First-principles data

With ωB97M-V//ωB97X-D3(BJ), we obtain for the gas-phase dissociation IrCp(vtms)⁺ → IrCp⁺ + SiMe3(vinyl) (vtms: vinyltrimethylsilane) (remark: not checked against measurements) a dissociation energy at 0 K of 3.51 eV. Calculations on the gas-phase dissociation AsMe2(NiPr2)⁺ → AsMe2 + NiPr2⁺ (rearranged) with ωB97M-V//ωB97X-D3(BJ) (remark: not checked against measurements; the ion is at best metastable) yield a dissociation energy at 0 K of -0.18 eV. Calculations on the gas-phase dissociation W(NMe2)⁺ → W + NMe2⁺ (rearranged) with ωB97M-V//ωB97X-D3(BJ) (remark: not checked against measurements; includes a large, rough spin-orbit shift; a ground state's spin is unsure) yield a dissociation energy at 0 K of 2.80 eV. With ωB97M-V//ωB97X-D3(BJ), we obtain for the gas-phase dissociation Si(OMe)3(dmae)⁺ → Si(OMe)3 + dmae⁺ (rearranged) (dmae: 2-dimethylaminoethoxo) (remark: not checked against measurements) a dissociation energy at 0 K of 2.81 eV. Calculations on the gas-phase dissociation La(NH2)(OEt)2⁻ → La(NH2)(OEt) + OEt⁻ with ωB97M-V//ωB97X-D3(BJ) (remark: not checked against measurements) yield a dissociation energy at 0 K of 3.45 eV. With ωB97M-V//ωB97X-D3(BJ), we obtain for the gas-phase dissociation Cr(C2Me2)(CO)4⁺ → Cr(CO)4⁺ + MeC≡CMe (C2Me2: 2-butyne) (remark: not checked against measurements; far from the other functionals; a ground state's spin is unsure) a dissociation energy at 0 K of 1.12 eV. Calculations on the gas-phase dissociation Ge(NMe2)3⁺ → Ge(NMe2)2 + NMe2⁺ (rearranged) with ωB97M-V//ωB97X-D3(BJ) (remark: not checked against measurements) yield a dissociation energy at 0 K of 1.15 eV. With ωB97M-V//ωB97X-D3(BJ), we obtain for the gas-phase dissociation HfCl3(hmds)⁺ → HfCl3 + hmds⁺ (rearranged) (hmds: bis(trimethylsilyl)amido) (remark: not checked against measurements) a dissociation energy at 0 K of 1.85 eV. Calculations on gas-phase bond cleavage in PCl₂(NiPr₂)⁻ yielding PCl(NiPr₂) + Cl⁻ with ωB97M-V//ωB97X-D3(BJ) (remark: not checked against measurements) yield a dissociation energy at 0 K of 0.77 eV. With ωB97M-V//ωB97X-D3(BJ), we obtain for the gas-phase dissociation ScCp2Br⁻ → ScCp2⁻ + Br (remark: not checked against measurements; a ground state's spin is unsure) a dissociation energy at 0 K of 5.22 eV. Calculations on the gas-phase dissociation RhCp(CO)(thf)⁺ → RhCp(CO)⁺ + THF (thf: tetrahydrofuran) with ωB97M-V//ωB97X-D3(BJ) (remark: not checked against measurements) yield a dissociation energy at 0 K of 1.79 eV. Calculations on the gas-phase dissociation Ti(SiMe3)(OMe)3⁻ → Ti(OMe)3⁻ + SiMe3 with ωB97M-V//ωB97X-D3(BJ) (remark: not checked against measurements) yield a dissociation energy at 0 K of 2.66 eV. With ωB97M-V//ωB97X-D3(BJ), we obtain for the gas-phase dissociation NiMe2(tmeda)⁻ (in loosely held pieces) → NiMe2⁻ + tmeda (tmeda: tetramethylethylenediamine) (remark: not checked against measurements) a dissociation energy at 0 K of 0.31 eV. With ωB97M-V//ωB97X-D3(BJ), we obtain for the gas-phase dissociation Te(SMe)2⁺ → Te(SMe) + SMe⁺ (rearranged) (remark: not checked against measurements) a dissociation energy at 0 K of 2.04 eV. Calculations on the gas-phase dissociation Nb(SiMe3)Cl4⁻ → Nb(SiMe3)Cl3⁻ + Cl with ωB97M-V//ωB97X-D3(BJ) (remark: not checked against measurements) yield a dissociation energy at 0 K of 3.67 eV. With ωB97M-V//ωB97X-D3(BJ), we obtain for the gas-phase dissociation TeH(NHtBu)⁻ (in loosely held pieces) → Te(NHtBu) + H⁻ (remark: not checked against measurements) a dissociation energy at 0 K of 2.27 eV. Calculations on the gas-phase dissociation CoCp(CO)(thf)⁺ → Co(CO)(thf)⁺ + Cp (thf: tetrahydrofuran) with ωB97M-V//ωB97X-D3(BJ) (remark: not checked against measurements; the double hybrid and the other functionals disagree) yield a dissociation energy at 0 K of 2.77 eV. With ωB97M-V//ωB97X-D3(BJ), we obtain for the gas-phase dissociation SeMe(OtBu)⁻ → SeMe⁻ + OtBu (remark: not checked against measurements) a dissociation energy at 0 K of 0.96 eV. With ωB97M-V//ωB97X-D3(BJ), we obtain for the gas-phase dissociation S(OH)(OtBu)⁺ → S(OH) + OtBu⁺ (rearranged) (remark: not checked against measurements) a dissociation energy at 0 K of 0.71 eV. With ωB97M-V//ωB97X-D3(BJ), we obtain for the gas-phase unimolecular decomposition of the Mn(SiH₃)(CO)₅ cation to the Mn(CO)₅ cation and neutral SiH₃ (remark: not checked against measurements; far from the other functionals; the double hybrid and the other functionals disagree) a dissociation energy at 0 K of 1.43 eV. Calculations on the gas-phase dissociation NbCl4(NEtMe)⁺ → NbCl3(NEtMe)⁺ + Cl with ωB97M-V//ωB97X-D3(BJ) (remark: not checked against measurements; the ion is at best metastable) yield a dissociation energy at 0 K of 1.56 eV. Calculations on the gas-phase dissociation Cu(nacnac)(NCMe)⁺ (rearranged) → Cu(nacnac)⁺ + MeCN (NCMe: acetonitrile, nacnac: N,N'-dimethyl-2,4-pentanediiminato) with ωB97M-V//ωB97X-D3(BJ) (remark: not checked against measurements) yield a dissociation energy at 0 K of 1.57 eV. With ωB97M-V//ωB97X-D3(BJ), we obtain for the gas-phase dissociation MnCp(C2Me2)(CO)⁺ → Mn(C2Me2)(CO) + Cp⁺ (C2Me2: 2-butyne) (remark: not checked against measurements; a ground state's spin is unsure; spin-contaminated) a dissociation energy at 0 K of 5.43 eV. Calculations on the gas-phase dissociation SeMe(OSiMe3)⁻ → Se(OSiMe3)⁻ + CH3 with ωB97M-V//ωB97X-D3(BJ) (remark: not checked against measurements) yield a dissociation energy at 0 K of 1.26 eV.